Calculated properties

Calculations on Ag₃Yb [Pmmn] with PBEsol, at 300 K with vibrations yield an atomic volume at 300 K with phonon contributions (PBEsol) of 19.74 Å³/atom.
Calculations on ScTiN2 [R-3m] with DFT-PBEsol yield an intrinsic resistivity at 300 K of 13.3 micro-ohm cm.
With DFT (r2SCAN), we obtain for CuKS [Cmcm] a magnetization M of 0.00 μB per atom.
With HSE06, of the electrons alone, at long wavelengths, we obtain for TiLuNa₃O₅ [C2] a refractive index anisotropy (Δn) of 0.215 and an optical refractive index of 1.850.
With the Bethe-Salpeter equation (on r2SCAN's bands, from G0W0's gap), we obtain for AlO(OH) [Pmn21] (gap: G0W0) a calculated first bright exciton energy (based on the G0W0 gap) of 8.85 eV.
With G0W0 with spin-orbit coupling, we obtain for Na5CaSnSb [R3m] a calculated energy gap of 0.73 eV.
With hybrid DFT (HSE06), we obtain for cubic perovskite barium metasilicate [Pm3̄m] an average volume per atom of 10.8 Å³/atom.
With linear response in PBEsol, we obtain for Ti2HgC [P63/mmc] a dimensionless e-ph coupling constant of 0.23.
Calculations on VCu₂LiS₄ [P4̄2m] (temperature: 300) with Boltzmann equation in PET-MAD, on a structure that the potential relaxed and DFT didn't yield a directionally averaged lattice contribution to the thermal conductivity at 300 K (MLFF + BTE) of 5.32 W/(m K), a lattice thermal conductivity along the most conductive direction at 300 K from the Boltzmann transport equation with a machine-learned potential of 6.99 W/(m K), a smallest principal value of the MLIP-based BTE lattice thermal conductivity tensor at 300 K of 1.96 W/(m K), a MLIP-based Boltzmann-transport lattice thermal conductivity anisotropy (highest/lowest direction) at 300 K of 3.57, a mean relative phonon linewidth at 300 K (BTE, machine-learning potential) of 2.2 % and a MLIP-BTE ratio of four-phonon to total scattering for heat-conducting modes at T = 300 K of 17 %.
With hybrid DFT (HSE06), we obtain for CsNaSiF6 [F-43m] a formation energy per atom of -3.21 eV per atom.
Calculations on Li4TiGeO6 [C2/c] with DFT (r2SCAN) yield a formation energy per atom of -2.48 eV per atom.
With r2SCAN+rVV10, we obtain for SnAuAs [P2₁3] an average volume per atom of 21.9 Å³/atom.
With hybrid DFT (HSE06), we obtain for AuYAs [P6₃/mmc] a calculated energy gap of 0.00 eV.
With hybrid DFT (HSE06), we obtain for potassium pyrosulfate (K₂S₂O₇) [C2/m] a calculated energy gap of 7.02 eV.
With r2SCAN+D4, we obtain for LaZnGeI [P-3m1] a total (electronic + ionic) dielectric constant of 15.0.
Calculations on NiAs-type barium oxide [P6₃/mmc] with DFT (r2SCAN) yield an electronic contribution to the dielectric constant of 4.18, a frequency of the lowest-lying optic mode at the zone centre of 79 cm^-1, a highest zone-centre vibrational frequency including the LO shift of 432 cm^-1 and a mean wavenumber of the polar vibrational modes of 162 cm^-1. Measurements on BaO (Fm-3m) find an electronic permittivity of 4 (298 K).
Calculations on Ba2Bi3 [Immm] with r2SCAN+rVV10, Reuss's bound at 300 K yield a BR (300 K, r2SCAN) of 34.1 GPa.
With DFT (r2SCAN), we obtain for Al₃Tl₄Ge₃O₁₂I [P4̄3n] an average volume per atom of 19.7 Å³/atom.
Calculations on LaPd2SiP [I4mm] with linear response in PBEsol yield a dimensionless e-ph coupling constant of 0.36.
Calculations on CrLaSrS₄ [I4mm] with r2SCAN+rVV10 yield an average volume per atom of 22.2 Å³/atom.
Calculations on PdNaH₃ [Pm3̄m] with phonons alone in r2SCAN, at 300 K yield an electron MFP at 300 K from r²SCAN of 64.4 nm.
With r2SCAN+rVV10, we obtain for Ca6Tl5F2 [I4/mmm] a magnetization M of 0.00 μB per atom.
With DFT (r2SCAN), we obtain for NbScCa₂O₆ [R3] a formation energy per atom of -3.40 eV per atom.
With DFT (r2SCAN), we obtain for PdCa₃ [Pnma] a formation energy per atom of -0.42 eV per atom.